Ba2BiIrO6 (Fm-3m): calculated and measured properties

Lattice constant a: calculated: GGA-PBEsol 8.463 Å | lab: 8.518 Å (cubic rock-salt-ordered double perovskite, 500 K)